1. α-quartz SiO$_{2}$(10$\bar{1}$0) with a vicinal silanol density of 7.6 nm⁻², band of the Si-O stretch of OH bonded to Hf and Si (2 modes per cell) at the reacting site after the step O-H* + HfCl4 → O-HfCl3* + HCl, computational cell 1.3 nm² in area: r2SCAN+rVV10 (remark: such values missed their lab check in r2SCAN+rVV10; the product may have lower forms) harmonic wave number of the lowest-energy mode in the band 885 1/cm, highest harmonic frequency in the band 906 1/cm